Task: estimate the RPBE result for Ir at the coincidence interface of Mo(001) with TiN(001) (one solute atom per 0.79 nm², matched at 8:9 surface cells, rotated by 45°, TiN strained by -0.7% and -0.7%) (remark: not checked against measurements; an idealized interface, with no sites tried inside the TiN).
Answer: segregation energy at the most stable site, relative to a substitutional site in bulk Mo (negative = favorable segregation) -2.33 eV

Task: estimate the HISS result for interstitial H near the interface of pseudomorphic Si on Si0.75Ge0.25(001) (2.7 Å into the Si0.75Ge0.25 from interface 1, bonded to 2 Si at charge +1, bonded to 1 Si at charge -1) (remark: one site in one model; the same calculation in HSE06 missed its lab check).
Answer: defect transition level (+1/-1) above E_V of Si0.75Ge0.25 0.83 eV

Q: What does LAK with a full core hole on r2SCAN geometries give for an O atom (of a hydroxyl; neighbours Ga at 2.08 Å (which has 5 O), In at 2.18 Å (5 O), In at 2.38 Å (6 O); H at 0.989 Å; 0.99 Å from the defect) at interstitial H (charge +1; as a hydroxyl; nearest metals Ga at 2.4 Å, Zn at 2.5 Å, In at 2.6 Å, In at 2.8 Å and Zn at 3.4 Å) in a-InGaZnO (In:Ga:Zn = 1:4:1) (remark: such values missed their lab check; a learned potential made the glass)?
A: The oxygen K-edge absorption threshold shift ΔE relative to the same atom in the absence of the defect is 2.23 eV and the O K-edge NEXAFS centroid shift referenced to the same atom without the defect is 0.83 eV.

Q: What does one-shot HSE06 on r2SCAN+rVV10 orbitals and geometries give for an isolated slab with 6 metal-atom layers built from bulk ferroelectric Pca21 HfO2 in the (001) orientation (polar axis c, 1×2 cell, with 2 × (OH⁻ added on the positive face and H⁺ added on the negative face), doped with 2 N for O and 1 O vacancy per 52 Å² cell, dopants in the outermost cation layer at the polarization's negative face) (remark: not checked against measurements)?
A: The N dopant formation energy with NH3 as the source and H2O as the sink is 1.768 eV per N.

Q: What does HSE06 on r2SCAN+rVV10 geometries give for Ti-site co-substituted α-PbO2-type TiO2 (2 Y + 1 Mo, 16-f.u. cell) (lowest in energy of the arrangements tried, cell shape and volume relaxed, space group P1) (remark: not checked against measurements; the α-PbO2-type cell is partly reconstructed; the α-PbO2-type cell's phonons weren't tested)?
A: The calculated energy gap is 3.73 eV.

Q: What does LAK on r2SCAN geometries give for InGaZnO4 (R3m) with [Zr_In] = 4.9×10²⁰ cm⁻³ (4% of all In sites) (crystalline, Ga and Zn in distinct layers, ordered neutral dopants, lattice constants fixed at pristine r2SCAN values, SOC neglected) (remark: not checked against measurements)?
A: The number of free electrons per dopant atom is 1.

Q: What does r2SCAN give for a (111)-oriented GaP surface in F-43m (asymmetric 18.9 Å slab cleaved across an interlayer gap of 2.36 Å to expose gallium and phosphorus faces, positions optimized in the 1×1 cell, phosphorus face, P atom nearest the vacuum) (remark: may depend on the slab's thickness)?
A: The out-of-plane displacement Δz from the bulk site (positive outward) is -0.06 Å, the lateral displacement relative to the bulk-terminated position is 0.00 Å, the q_Bader is -0.72 e, the shortest phosphorus-gallium distance is 2.322 Å and the magnetic moment on the atom is 0.14 μ_B.

Q: What does r2SCAN+rVV10 give for F2 adsorbed on GaN(0001) with NH2 on 3/4 of the top Ga atoms and NH3 on the remaining 1/4 (associative (non-dissociative) adsorption at 0.95 nm⁻²) (remark: the slab has an unscreened polarization field; at best metastable, as a reacted form is lower in r2SCAN+rVV10)?
A: The shortest nonbonded F···N distance between adsorbate F and surface N is 2.53 Å and the largest-magnitude change in F-F bond length on adsorption (signed) is 0.033 Å.

Task: estimate the DD-PBE0 on HSE06 geometries result for Ca on Y's site next to F on O's site in cubic Y2O3 in Ia-3 (charge +1, spin 1/2, on the Y site with 6 O at a mean 2.28 Å, about C1 symmetry, nucleus: Ca with 5 O at 2.28 to 2.48 Å and 1 F at 2.43 Å, part of the defect, 2.48 Å from the atom with the most spin).
Answer: ⁴³Ca quadrupolar coupling constant C_Q -4.75 MHz and N↑ − N↓ in the atom's Voronoi cell -0.001 electrons

Task: estimate the ωB97M-V//ωB97X-D3(BJ) result for the gas-phase dissociation LaCp2Br⁺ → LaCpBr + Cp⁺ (remark: not checked against measurements).
Answer: reaction energy for dissociation at 0 K 4.76 eV

Task: estimate the r2SCAN result for an In atom (bonded to 7 O; 3.19 Å from the defect) at interstitial H (charge -1; as H on metal; nearest metals In at 1.8 Å, In at 2.1 Å, In at 2.8 Å, Ga at 3.1 Å and In at 3.2 Å) in amorphous In-Ga-Zn oxide (In:Ga:Zn = 2:1:1) (remark: not checked against measurements; a learned potential made the glass; usually not the lowest form at this charge; without the cell's charged background, about 0.2 eV higher per unit of positive charge; with the core hole its sign may differ).
Answer: In 1s binding energy shift without final-state effects, relative to the In average in the defect-free film 0.17 eV and change in the atom's initial-state In 1s binding energy on introducing the defect 0.03 eV

Q: What does HSE06 on r2SCAN+rVV10 geometries give for Zn-substituted Pbca Hf0.5Zr0.5O2 (antipolar orthorhombic), Zn/(all cations) = 3.12%, compensating O vacancy site fraction = 1.56% (in-plane cell vectors of the polar phase's (001) plane scaled by 0% biaxial strain, own orientation of lowest energy, one special quasi-random Zr16Hf15ZnO63 cell) (remark: not checked against measurements)?
A: The calculated energy gap (counting any defect levels) is 5.30 eV.